At the r²SCAN level, Si: the Si(001) surface with 6 O added, structure a5d0bf shows an energy difference ΔE with respect to the starting configuration of -1.32 eV.